Computed values

When interstitial N near the interface of amorphous Al2O3 on amorphous InGa3Zn2O8 (0.7 Å into the amorphous InGa3Zn2O8 from interface 2, bonded to 1 In + 2 O at charge +3, bonded to 1 Ga + 1 O + 2 Zn at charge -1) is calculated with TASK (remark: one site in one model; includes a wider rearrangement of the stack; the same calculation in HSE06 missed its lab check), the (+2/+1) charge transition level above the a-InGa3Zn2O8 VBM is 1.10 eV and the (+1/0) charge transition level above the a-InGa3Zn2O8 VBM is 1.71 eV.